First-principles data

Calculations on a free-standing (001) slab of polar orthorhombic (Pca21) Hf<sub>0.5</sub>Zr<sub>0.5</sub>O<sub>2</sub> with 6 cation layers (polar axis c, Hf and Zr in alternate planes, 1×2 cell, with 2 × (OH⁻ added on the positive face and H⁺ added on the negative face), doped with 2 Gd for Hf and 1 O vacancy per 53 Å² cell, dopants in the outermost cation layer at the polarization's positive face) with one-shot HSE06 on r2SCAN+rVV10 orbitals and geometries (remark: not checked against measurements; includes a lasting rearrangement of the host) yield a dopant formation energy with bixbyite Gd<sub>2</sub>O<sub>3</sub> as source and monoclinic HfO<sub>2</sub> as sink of -0.347 eV per Gd. With LDA on r2SCAN+rVV10 geometries, we obtain for a free-standing (101) film of 6 cation layers cut from tetragonal (P42/nmc) HfO2 (indexed on a 3.6 × 3.6 × 5.2 Å cell, bare, doped with 2 Gd for Hf and 1 O vacancy per 45 Å² cell, dopants in the middle layers) (remark: not checked against measurements; the doped film is only metastable) a dopant formation energy with bixbyite Gd<sub>2</sub>O<sub>3</sub> as source and monoclinic HfO<sub>2</sub> as sink of -0.269 eV per Gd and a magnitude of the doping-induced change in the vacuum-level step of 0.38 eV.